Computed values

At the rev-vdW-DF2 level, atomic N adsorbed on Cu(111) shows a net Bader charge on the adsorbate of -0.90 e, a work function change on adsorption (one adsorbate per 0.9 nm²) of 0.23 eV and a highest harmonic wavenumber of the adsorbate of 472 cm-1.
At the RPBE//r2SCAN+rVV10 level, the ligand transfer O* + SiF4 → O-SiF3* + F*, which hands F to a top Hf atom (originally bonded to 5 O) on bare a-HfO2 (simulation cell with a 1.19 nm² cross-section parallel to the surface) (remark: not checked against measurements; a ligand has nearly transferred in the adsorbed state; one patch of a glass that a learned potential made) shows an adsorption energy before reaction (negative if bound) of -1.09 eV.
At the r2SCAN+rVV10 level, a freestanding (0001)-oriented film of wurtzite AlN (P63mc, 3 cation layers thick) (2×2 cell, with 1 × (N³⁻ added on the positive face and N³⁻ taken off on the negative face) per 33 Å² cell) (remark: not checked against measurements) shows a polar displacement in the film's middle as a share of the bulk's (along the bulk's direction) of 94 %, a polar displacement of the cations relative to the anions in the film's middle (in-plane magnitude) of 0.002 Å and a polar displacement of the cations relative to the anions in the film's middle (toward the positive face) of 0.555 Å.
According to ωB97X-D3(BJ), gaseous P(OH)3⁻ (doublet, in loosely held pieces, anion of: trihydroxyphosphine) has a zero-point energy of 1.123 eV, a lowest harmonic wavenumber of 38 cm-1 and a highest harmonic wavenumber of 3901 cm-1.
According to HSE06 on r2SCAN+rVV10 geometries, AlN (wurtzite), Gd content 8.33% of cation sites (ε = 0% (biaxial), (0001) film, Al44Gd4N48 SQS supercell, collective wurtzite-to-wurtzite inversion via the layered-hexagonal geometry) (remark: not checked against measurements) has a switching barrier of 420.5 meV per formula unit.
According to DD-RSH-CAM, a substitutional strontium dopant (Sr_Ge) in diamond-cubic germanium (remark: an unsure finite-size correction; not converged with the cell's size; spin-orbit coupling matters here, and is left out; a charge may not be stable; this method missed its lab check) has a transition level above valence band (0/-1) of 0.19 eV, a transition level below conduction band (0/-1) of 0.52 eV, a transition level above valence band (-1/-2) of 0.33 eV and a transition level below conduction band (-1/-2) of 0.38 eV.
At the CCSD(T)//ωB97X-D3(BJ) level, the Br⁻ + WBr4⁺ ion-pair channel of gas-phase WBr5 under electron impact (remark: not checked against measurements) shows a thermochemical threshold energy at 0 K of 6.55 eV.
At the rev-vdW-DF2//r2SCAN+rVV10 level, the etch step (*Si)GeBr3 + H(g) → *Si• + GeHBr3(g) (H• breaking the last Ge-Si back bond, from the Ge side) on Si(111) with one H bonded to every outermost Si atom (simulation cell with a 1.15 nm² cross-section parallel to the surface) (remark: not checked against measurements) shows an adsorption energy before reaction (negative if bound) of -0.05 eV and a reaction energy (from the separated reactants to the separated products) of -0.54 eV.
According to RPBE on rescaled rev-vdW-DF2 geometries, Mo(110) with one top-layer Mo atom replaced by Ga (remark: the same calculation in rev-vdW-DF2 missed its lab check on pure metals) has a substitution energy (Ga taken from gaseous GaH3 minus 3/2 H2, Mo returned to solid Mo) of -2.40 eV and a segregation energy (from the like site 4.4 Å deep, negative if this site is favored) of -1.19 eV.
According to PBEsol, B2 ScAl (Pm-3m) (remark: not checked against measurements) has a squared Drude plasma energy of 12.2 eV².
According to PBE0-D3(BJ), gaseous Zr(iPr)(NMe2)3 has a dipole moment of 1.60 D, a HOMO energy of -5.65 eV, a calculated HOMO-LUMO gap of 5.33 eV, a zero-point energy of 880.9 kJ/mol, a standard entropy at 298 K of 625 J/(mol K) and a harmonic wavenumber of the strongest infrared band of 2967 cm-1.
According to rev-vdW-DF2, IrF6* → IrF5* + F* on Ir(111) precovered with 5.8 NH/nm² (1.03 nm² of surface per periodic cell) (remark: the layer rearranges into a higher form than its reference, and a lower one may exist) has a Ir-F distance in the transition state (breaking bond) of 2.65 Å, a magnitude of the transition state's imaginary frequency (rigid slab) of 108 cm-1, a net Bader charge on the adsorbate in the transition state of -1.68 e and a zero-point correction to the forward barrier of -0.01 eV.
At the r2SCAN+rVV10 level, polar orthorhombic (Pca21) Hf0.5Zr0.5O2 with Al on 6.25% of the cation sites and compensating vacancies on 1.56% of the O sites (coherent with the (001) plane of the polar phase at +3% biaxial strain, in its own most stable orientation, one SQS supercell (Hf15Zr15Al2O63)) (remark: not checked against measurements) shows a shortest edge of the pseudocubic cell of 4.935 Å, a middle edge of the pseudocubic cell of 5.169 Å and a longest edge of the pseudocubic cell of 5.397 Å.
At the r2SCAN+rVV10 with PBEsol's Born charges and ε∞ level, Ti-site co-substituted SrTiO3 perovskite (1 Y + 1 Ta, 8-f.u. cell) (stress-free P1 cell, most stable ordering found, pseudocubic frame with a ≤ b ≤ c, single-domain state at 0 K, strain held fixed) (remark: this method missed its lab check; the cell is polar, so this may be a frozen ferroelectric's response; omits the quantum motion that keeps real SrTiO3 non-polar) shows a mean static permittivity of 67.8, a static permittivity along a of 80.5, a static permittivity along b of 81.8 and a static permittivity along c of 41.1.
At the transition-state theory on CCSD(T)//PBE0-D3(BJ) level, the gas-phase reaction SiH3Me + NH3 → SiH3(NH2) + CH4 (remark: not checked against measurements; the barrier from the reactants' complex may be much higher) shows a log10 of the rate per molecule in s⁻¹ under 100 Pa of the co-reactant (200 °C) of -20.6, a log10 of the rate per molecule in s⁻¹ under 100 Pa of the co-reactant (300 °C) of -16.4 and a log10 of the rate per molecule in s⁻¹ under 100 Pa of the co-reactant (400 °C) of -13.5.
According to HSE06, the Σ3 (111)[1-10] symmetric tilt grain boundary in rock-salt MgO (remark: not checked against measurements) has a work of separation of 4.07 J/m².
According to r2SCAN, an O atom (bonded to 1 In and 2 Ga; 2.87 Å from the defect) at an O vacancy holding one H (charge +1; as H on metal; the missing O was bonded to 2 In and 1 Ga; nearest metals Ga at 1.9 Å, In at 2.1 Å, In at 2.5 Å, Ga at 3.3 Å and In at 3.7 Å) in low-density a-InGaZnO4 (ρ = 4.75 g/cm³) (remark: such values missed their lab check; a learned potential made the glass) has a quadrupole coupling C_Q of ¹⁷O of 5.67 MHz and a field-gradient asymmetry η of 0.54.
At the r2SCAN+rVV10 level, wurtzite Al0.67Sc0.33N with Y on 16.7% of the cation sites ((0001) film at +3% biaxial strain, one quasi-random Al24Sc16Y8N48 cell, single domain) shows a clamped-ion piezoelectric constant e33 of -0.22 C/m², an internal-strain part of the piezoelectric constant e33 of 4.17 C/m² and a clamped-ion elastic constant C33 of 312 GPa.
According to ωB97X-D3(BJ), the activated complex in the gas-phase reaction between SiCl(CH3)3 and SiH3OH yielding Si(CH3)3(OSiH3) and HCl (singlet path; second reactant: a molecular model of a lone silanol, in its smallest model; surface modeled: silica) has a magnitude of the imaginary frequency of 158 cm-1 and a total Hirshfeld charge on the first reactant's atoms of -0.16 e.
According to r2SCAN+rVV10, the reaction H* + H* → H2(g) (recombinative desorption) at two neighbouring top atoms (Ga-H and Ga-H) on H-covered GaN(0001), with one Si atom in the nearest like top site that isn't bonded to the site (0.75 ML H coverage, 1.05 nm² surface cell) (remark: its electronic state is in doubt) has a zero-point correction to the reaction energy (to the separated products) of -0.13 eV.
According to rev-vdW-DF2, an ordered monolayer of the amine C10H6F17N (R-NH2 → RNH2*, R = 1H,1H,2H,2H-perfluorodecyl) on bare W(110) substrate (2.83 molecules/nm², 1 per cell) (remark: this kind of calculation missed its lab check) has a monolayer thickness (from the uncoated surface's top atom to the molecules', not counting H) of 11.9 Å.
According to scalar-relativistic PBE0, an isolated Kr⁰–Re⁰ atom pair (lowest-energy state found, classical scattering from the repulsive branch, as a function of c.m. collision energy) (remark: not checked against measurements) has a momentum-transfer cross section (at 100 eV) of 5.05 Å², a momentum-transfer cross section (at 300 eV) of 3.23 Å², a momentum-transfer cross section (at 1000 eV) of 1.81 Å² and a momentum-transfer cross section (at 3000 eV) of 1.00 Å².
According to ωB97M-V//ωB97X-D3(BJ), the WF3 + H⁻ channel of DEA to gaseous WHF3 (remark: not checked against measurements; a ground state's spin is unsure) has a thermochemical threshold energy at 0 K of 2.14 eV.
At the HSE06 (relaxed in HSE06) level, V_O in amorphous In-Ga-Zn-O (In:Ga:Zn = 2:3:1 at. ratio) (sample #7 (174 atoms), Fermi level at the CBM, relative to ½O2) (remark: a learned potential made the glass; not checked against measurements) shows a formation energy at the most stable site (charge +2) of 2.12 eV and a formation energy at the most stable site (charge 0) of 2.54 eV.
At the r2SCAN level, a Zn atom (bonded to 5 O; to 4 O without the defect; 2.67 Å from the defect) at interstitial H (charge -1; as a hydroxyl; nearest metals Ga at 2.4 Å, Zn at 2.7 Å, Ga at 2.9 Å, In at 3.1 Å and In at 3.2 Å) in a-InGaZnO (In:Ga:Zn = 1:3:2) (remark: not checked against measurements; a learned potential made the glass; metals trap two of the electrons, and in HSE06 such forms are almost never as stable as charge +1; includes a lasting rearrangement of the glass; without the cell's charged background, about 0.2 eV higher per unit of positive charge; with the core hole its sign may differ) shows an initial-state Zn 1s binding-energy shift (relative to its element's mean in the defect-free film) of -0.52 eV and an initial-state Zn 1s binding-energy shift (relative to the same atom without the defect) of -0.46 eV.
At the r2SCAN+rVV10 level, the band of the bend of OH bonded to Hf and Si (one mode per cell) at the reacting site after the step O-H* + HfBr4 → O-HfBr3* + HBr on α-cristobalite SiO2(101) with 4.9 single silanols per nm² (1.6 nm² cell) (remark: such values missed their lab check in r2SCAN+rVV10; the product may have lower forms) shows a harmonic wavenumber of 1151 cm-1 and a harmonic wavenumber with D in place of H of 873 cm-1.
At the r2SCAN level, the P21/c monoclinic phase of Hf0.75Zr0.25O2 with La dopants at 6.25% of cation sites and charge-neutralizing O vacancies at 1.56% of sites (zero stress, one Hf23Zr7La2O63 special quasirandom structure (SQS)) (remark: not checked against measurements) shows a mean optical permittivity of 4.61.
According to r2SCAN, polar orthorhombic (Pca21) HfO2 with Si on 6.25% of the cation sites and uncompensated vacancies on 1.56% of the O sites (stress-free, one quasi-random Hf30Si2O63 cell) (remark: not checked against measurements) has a mean static permittivity (at fixed strain) of 23.2, a mean optical permittivity of 4.78, a static permittivity along the long axis a (at fixed strain) of 19.0, a static permittivity along b (at fixed strain) of 25.6 and a static permittivity along the polar axis c (at fixed strain) of 24.9.
According to transition-state theory on ωB97M-V//PBE0-D3(BJ), the gas-phase reaction SeH(OiPr) → SeH(OH) + propene (remark: not checked against measurements) has a log10 of the high-pressure rate constant in s⁻¹ (200 °C) of -12.8, a log10 of the high-pressure rate constant in s⁻¹ (300 °C) of -8.2 and a log10 of the high-pressure rate constant in s⁻¹ (400 °C) of -4.9.
According to LDA, BaSnO3 with the perovskite structure ((001) film at +3% biaxial strain, space group Fmmm, pseudocubic axes a ≤ b, single domain at 0 K and fixed strain) (remark: not checked against measurements; its symmetry isn't settled; the gap is narrow, which makes responses unsure) has a mean static permittivity of 23.4, a static permittivity normal to the film of 18.1, a static permittivity along a of 25.4, a static permittivity along b of 26.8 and a static permittivity along c of 18.1.
According to LDA, tetragonal (P42/nmc) Hf0.5Zr0.5O2 with Ca on 3.12% of the cation sites and compensating vacancies on 1.56% of the O sites (stress-free, one quasi-random Zr16Hf15CaO63 cell) (remark: the same calculation in r2SCAN+rVV10 missed its lab check) has an energy relative to the polar Pca21 phase of 20.0 meV per formula unit.
According to binary-encounter-Bethe (BEB) theory on Hartree-Fock orbitals with an ωB97M-V threshold, gaseous NFBr (name: bromofluoronitrogen) (remark: not checked against measurements) has a total electron-impact ionization cross section at 12 eV of 0.0818 Å², a total electron-impact ionization cross section at 15 eV of 0.705 Å², a total electron-impact ionization cross section at 20 eV of 1.86 Å², a total electron-impact ionization cross section at 30 eV of 3.72 Å², a total electron-impact ionization cross section at 50 eV of 5.43 Å² and a total electron-impact ionization cross section at 70 eV of 5.93 Å².